First-principles data

Calculations on cleavage through a sheet of Cd on Al sites in the (111) plane of aluminum (Al) (No. 225) (Cd areal density 3.63 nm⁻², i.e. 1 per 4 in-plane primitive cells, uncharged cell, interlayer spacing 2.30 Å at the cut) with r²SCAN+rVV10 on r²SCAN geometries (remark: not checked against measurements) yield a change in the rigid work of separation per Cd atom (from the pure crystal's) of -0.48 eV, a peak traction (in rigid separation, estimated at r2SCAN's peak opening) of 11.7 GPa and a relative change in the peak traction (from the pure crystal's, estimated at r2SCAN's peak opening) of -16.7 %.